DFT results

harmonic transition-state theory on RPBE//rev-vdW-DF2 run on CHNH2(ads) → CHNH(ads) + H(ads) on the Co(0001) surface finished: base-10 logarithm of the forward reaction rate constant in s⁻¹ at 200 °C = 4.2, base-10 logarithm of the forward reaction rate constant in s⁻¹ at 300 °C = 5.8, base-10 logarithm of the forward reaction rate constant in s⁻¹ at 400 °C = 6.9, log10(k_rev/s⁻¹) at 300 °C, per site at unit coverages = 1.4
harmonic transition-state theory on rev-vdW-DF2 run on the reaction HI* + Cl* → HCl* + I* on W(110) (remark: this method missed its lab check on barriers) finished: log10 of the forward rate coefficient in s⁻¹ per surface site at 200 °C, for unit coverages of the reactants = 10.8, log10 of the forward rate coefficient in s⁻¹ per surface site at 300 °C, for unit coverages of the reactants = 11.1, log10 of the forward rate coefficient in s⁻¹ per surface site at 400 °C, for unit coverages of the reactants = 11.4, log10(k_rev/s⁻¹) at 300 °C, per site at unit coverages = 10.1
PBEsol (partly with r2SCAN force constants) + T-matrix and Boltzmann transport run on zinc-blende gallium(III) arsenide, As vacancy, charge +3, no free-carrier scattering (remark: the same calculation in r2SCAN missed its lab check on dopants that give free carriers; the defect's scattering is probably a little low; a lower structure may have been missed; this charge state may not be the stable one) finished: 300 K lattice thermal conductivity at a defect density of 1E17 cm-3 = 35.8 W m⁻¹ K⁻¹, lattice thermal conductivity (LTC) with 1 × 10^18 defects/cm^3 at T = 300 K = 34.7 W m⁻¹ K⁻¹, phonon thermal conductivity at 300 K and a defect density of 1 × 10¹⁹ cm⁻³ = 27.8 W m⁻¹ K⁻¹, lattice heat conductivity for 1 × 10²⁰ defects per cubic centimetre at 300 K = 13.8 W m⁻¹ K⁻¹, phonon thermal conductivity at 300 K and a defect density of 1 × 10²¹ cm⁻³ = 4.76 W m⁻¹ K⁻¹
r²SCAN run on an O vacancy with added F near the interface of amorphous SiO2 on amorphous InGaZnO4 (model 2), 1.2 Å into the amorphous InGaZnO4 from interface 1 (remark: one site in one model; the defect moves or rebonds away from this site; a nearby site is lower; a lower structure may be missing; not checked against measurements) finished: binding energy with respect to atomic F (positive = exothermic binding) at EF = EV of amorphous InGaZnO4 = 4.30 eV, binding energy of F relative to a free F atom (positive if bound), Fermi level at midgap of amorphous InGaZnO4 = 5.06 eV, binding energy Eb referenced to an isolated F atom, positive for a bound state, for the Fermi level at the conduction band minimum of amorphous InGaZnO4 = 5.81 eV
RPBE on rescaled rev-vdW-DF2 geometries run on W in place of one Si atom in the top plane of the Si-terminated MnP-type RhSi(011) surface, axes b < a < c (remark: the same calculation in rev-vdW-DF2 missed its lab check on pure metals; magnetic, but relaxed without spin) finished: ΔE_sub (W from W(s), Si to Si(s)) = 3.65 eV
r²SCAN run on an extra H atom in amorphous Ti42Si8N50, mean over cells, without zero-point energy (remark: not checked against measurements; the glass itself settled at a site, which makes this unsure; for H in metallic glasses such barriers are mostly above the measured ones; a learned potential made the glass) finished: Ea,diff = 1.86 eV
rev-vdW-DF2 run on elementary step *Al(CH3CH(CH2)CH3)2F → *Al(CH3CH(CH2)CH3)F + *CH3CH(CH2)CH3 over the Al–Co-terminated CoAl (110) facet (remark: this method missed its lab check; an earlier saddle may be higher; no saddle was found on the path; the top lies below the separated reactants or products) finished: maximum energy along the proposed reaction path, relative to the adsorbed reactant = -0.02 eV, maximum energy along the proposed reaction path, relative to the gas-phase reactant = -2.02 eV
ωB97M-V/SMD//B3LYP-D4 run on aqueous cleavage of the Si-O bond of Si(OH)F2-OSiH3 (a cluster model of SiO2) by water (helped by acetic acid), 3 further explicit waters, etchant at 1 mol/L, associative path (remark: this method missed its lab check; the change with temperature is unreliable) finished: maximum Gibbs energy rise from the reactants or any minimum to a later transition state at 80 °C = 50.8 kJ mol⁻¹, log10 of the Eyring rate constant per bond (s⁻¹) at 80 °C and 1 M etchant = 5.4